tetragonal LiAlS2 (lithium aluminum disulfide) [I-42d, #122] / DFT-LDA / elastic stiffness c33: 69.22 GPa / elastic stiffness c44: 35.82 GPa / Poisson's ratio (Voigt–Reuss–Hill average): 0.309 / vL (polycrystal): 6.241 km s⁻¹ / S-wave velocity of the polycrystalline material: 3.282 km s⁻¹ / θD^el: 409.2 K
orthorhombic CS2 (carbon bisulfide) [Pbcn, #60] / RS-DDH / computed lowest direct band-gap energy E_dir: 5.618 eV
SrHfO3 [Cmcm], +1% uniaxial strain along [100] / PET-OMAD-S (machine-learned potential) / atomic volume: 21 Å³/atom
triclinic sodium silver tantalum nitride NaAgTa2N4 [P1, #1] / DFT (PBEsol) / atomic volume: 15 Å³/atom